r2SCAN run on Tb6Ni2Ga (Immm) finished: B_0 = 60 GPa
r2SCAN run on Sn5As4S (I4/mmm) finished: 5s-projected electron count per Sn site in the occupied bands = 1.6, mean energy of the filled tin 5s states measured from the Fermi level = -6.65 eV, 5p-projected electron count per Sn site in the occupied bands = 2.0, 4s-projected electron count per As site in the occupied bands = 1.7, mean energy of the filled arsenic 4s states measured from the Fermi level = -10.89 eV, 4p-projected electron count per As site in the occupied bands = 3.6